Computed values

[PBEsol on HSE06 geometries] monoclinic HfO₂, complex of N at an interstitial site and Zr at the Hf position, charge +2, spin 1/2, about C1 symmetry, nucleus: Hf with 7 O at 2.02 to 2.24 Å and 1 N at 2.59 Å, 2.59 Å from the atom with the most spin (remark: the isotropic part lacks core polarization): ¹⁷⁷Hf Fermi contact hyperfine interaction = 15.6 MHz, ¹⁷⁷Hf anisotropic hyperfine parameter b (A∥ = a + 2b) = 1.00 MHz